{"formula": "K₄WO₅", "sg": "P1̄, no. 2", "xc": "r²SCAN", "electron density of states mass [m_e]": 0.91, "effective density of conduction states at 300 K [per cm³]": 2.2e+19, "distance to the next conduction band [eV]": 0.09, "hole density of states mass [m_e]": 19, "effective density of valence states at 300 K [per cm³]": 2.1e+21, "distance to the next valence band [eV]": 0.00}
{"formula": "LaYV₂O₈", "sg": "I4̄m2, no. 119", "xc": "r²SCAN", "electron density of states mass [m_e]": 1.3, "effective density of conduction states at 300 K [per cm³]": 3.5e+19, "distance to the next conduction band [eV]": 0.64, "hole mass [m_e]": 2.8, "hole density of states mass [m_e]": 11, "effective density of valence states at 300 K [per cm³]": 9.6e+20}
{"formula": "Fr₂US₄", "sg": "I4/mmm, no. 139", "xc": "r2SCAN+rVV10", "electron density of states mass [m_e]": 5.9, "effective density of conduction states at 300 K [per cm³]": 3.6e+20, "distance to the next conduction band [eV]": 0.00, "hole mass [m_e]": 1.5, "hole density of states mass [m_e]": 3.5, "effective density of valence states at 300 K [per cm³]": 1.6e+20}
{"formula": "Ba₃HfZr₂O₉", "sg": "P3̄m1, no. 164", "xc": "r²SCAN", "electron density of states mass [m_e]": 1.5, "effective density of conduction states at 300 K [per cm³]": 4.6e+19, "distance to the next conduction band [eV]": 0.00, "hole mass [m_e]": 2.0, "hole density of states mass [m_e]": 6.8, "effective density of valence states at 300 K [per cm³]": 4.5e+20}
{"formula": "KBaPS4", "sg": "Pnma", "xc": "r2SCAN+rVV10", "electron density of states mass [m_e]": 0.82, "effective density of conduction states at 300 K [per cm³]": 1.9e+19, "distance to the next conduction band [eV]": 0.17, "hole mass [m_e]": 1.3, "hole density of states mass [m_e]": 2.8, "effective density of valence states at 300 K [per cm³]": 1.2e+20}
{"formula": "CsTlF2", "sg": "C2/m", "xc": "r²SCAN", "electron density of states mass [m_e]": 1.2, "effective density of conduction states at 300 K [per cm³]": 3.4e+19, "distance to the next conduction band [eV]": 0.62, "hole mass [m_e]": 1.8, "hole density of states mass [m_e]": 3.8, "effective density of valence states at 300 K [per cm³]": 1.8e+20}
{"formula": "Sr₃Mn₂VO₉", "sg": "P2/c, no. 13", "xc": "r2SCAN+U", "electron density of states mass [m_e]": 1.7, "effective density of conduction states at 300 K [per cm³]": 5.4e+19, "distance to the next conduction band of its spin [eV]": 0.23, "hole mass [m_e]": 1.5, "hole density of states mass [m_e]": 2.2, "effective density of valence states at 300 K [per cm³]": 8.2e+19}
{"formula": "NaLiLu₂F₈", "sg": "Cmcm, no. 63", "xc": "r²SCAN", "electron density of states mass [m_e]": 0.59, "effective density of conduction states at 300 K [per cm³]": 1.1e+19, "distance to the next conduction band [eV]": 1.30, "hole mass [m_e]": 37, "hole density of states mass [m_e]": 24, "effective density of valence states at 300 K [per cm³]": 3e+21}
{"formula": "Rb₃PaGe₂O₈", "sg": "P3̄m1, no. 164", "xc": "r²SCAN", "electron density of states mass [m_e]": 30, "effective density of conduction states at 300 K [per cm³]": 4.1e+21, "distance to the next conduction band [eV]": 0.44, "hole mass [m_e]": 6.0, "hole density of states mass [m_e]": 11, "effective density of valence states at 300 K [per cm³]": 9.7e+20}
{"formula": "cubic Rb₂TeBr₆", "xc": "r2SCAN+rVV10", "electron density of states mass [m_e]": 0.99, "effective density of conduction states at 300 K [per cm³]": 2.5e+19, "distance to the next conduction band [eV]": 1.18, "hole mass [m_e]": 1.6, "hole density of states mass [m_e]": 7.2, "effective density of valence states at 300 K [per cm³]": 4.9e+20}
{"formula": "As₂P", "sg": "P1, no. 1", "xc": "r²SCAN", "electron density of states mass [m_e]": 0.78, "effective density of conduction states at 300 K [per cm³]": 1.7e+19, "distance to the next conduction band [eV]": 0.23, "hole mass [m_e]": 0.60, "hole density of states mass [m_e]": 0.63, "effective density of valence states at 300 K [per cm³]": 1.3e+19}
{"formula": "C₁₇H₁₀N₄O₅", "sg": "C2/c, no. 15", "xc": "r2SCAN+rVV10", "electron density of states mass [m_e]": 9.3, "effective density of conduction states at 300 K [per cm³]": 7.1e+20, "distance to the next conduction band [eV]": 0.06, "hole mass [m_e]": 13, "hole density of states mass [m_e]": 11, "effective density of valence states at 300 K [per cm³]": 9.3e+20}
{"formula": "Cs₂RbBiF₆", "sg": "Fm3̄m, no. 225", "xc": "r²SCAN", "electron density of states mass [m_e]": 4.1, "effective density of conduction states at 300 K [per cm³]": 2.1e+20, "distance to the next conduction band [eV]": 0.31, "hole mass [m_e]": 2.3, "hole density of states mass [m_e]": 5.0, "effective density of valence states at 300 K [per cm³]": 2.8e+20}
{"formula": "FePdBr4", "sg": "I-4", "xc": "r2SCAN+U+rVV10", "electron density of states mass [m_e]": 4.1, "effective density of conduction states at 300 K [per cm³]": 2.1e+20, "distance to the next conduction band of its spin [eV]": 0.00, "hole mass [m_e]": 4.3, "hole density of states mass [m_e]": 6.5, "effective density of valence states at 300 K [per cm³]": 4.2e+20}
{"formula": "CaMgAsCl", "sg": "R-3m", "xc": "r2SCAN+rVV10", "electron density of states mass [m_e]": 1.2, "effective density of conduction states at 300 K [per cm³]": 3.4e+19, "distance to the next conduction band [eV]": 0.57, "hole mass [m_e]": 1.2, "hole density of states mass [m_e]": 2.8, "effective density of valence states at 300 K [per cm³]": 1.2e+20}
{"formula": "YTiTaO₆", "sg": "P2₁/c, no. 14", "xc": "r²SCAN", "electron density of states mass [m_e]": 8.9, "effective density of conduction states at 300 K [per cm³]": 6.7e+20, "distance to the next conduction band [eV]": 0.00, "hole mass [m_e]": 2.5, "hole density of states mass [m_e]": 2.6, "effective density of valence states at 300 K [per cm³]": 1e+20}